First-principles data

R3m-phase InGaZnO4 doped on the Zn site at Re/(Re + Zn) = 11.1 at.% (1.4×10²¹ Re atoms/cm³), crystal with Ga and Zn in separate layers, periodic array of neutral dopants, at the undoped r2SCAN lattice, site symmetry 1, no spin-orbit coupling | HSE06 on r2SCAN geometries (remark: not checked against measurements; another form is close in energy, and other methods may prefer it; unreliable, as the coarse k-mesh may polarize the carriers falsely) | exchange splitting of the valence band maximum (minority minus majority spin): 0.049 eV | CBM exchange splitting ΔEex (minority − majority): -0.197 eV
2H-MoS2 (P63/mmc) substitutionally doped with iodine to 7.7×10²⁰ cm⁻³ (2.08% of the sulfur sites), bulk layered crystal, periodic array of neutral dopants, at the undoped r2SCAN+rVV10 lattice, no spin-orbit coupling | HSE06 on r2SCAN+rVV10 geometries (remark: not checked against measurements; unreliable, as the coarse k-mesh may polarize the carriers falsely; its carriers are neither clearly free nor bound) | exchange splitting of the valence band maximum (minority minus majority spin): 0.044 eV | CBM exchange splitting ΔEex (minority − majority): 0.084 eV
Si (Fd-3m) substitutionally doped with 1.5×10²¹ cm⁻³ Zn (3.12 at.%), periodic array of neutral dopants, at the undoped r2SCAN lattice, no spin-orbit coupling | HSE06 on r2SCAN geometries (remark: not checked against measurements; unreliable, as the coarse k-mesh may polarize the carriers falsely) | exchange splitting of the valence band maximum (minority minus majority spin): 0.481 eV | CBM exchange splitting ΔEex (minority − majority): 0.040 eV